Calculated properties

formula & symmetry & method & formation energy [eV/atom] \\
\hline
orthorhombic NiIrSi$_2$ & Pmn2$_1$ & LDA & -0.7 \\
orthorhombic ReW$_2$NbSe$_8$ & Pmm2 & rev-vdW-DF2 & -0.6 \\
tetragonal Mn$_2$LaBa$_2$O$_7$ & I4/mmm & PBE+U & -2.8 \\
orthorhombic Ni$_3$PdGeSi & Pmma & MACE-MPA-0 (machine-learned potential) & -0.4 \\